{"compound": "rhombohedral Ce5Ir13", "space_group": "R-3m", "method": "DFT (PBE)", "V/N [Å3/atom]": 18.2}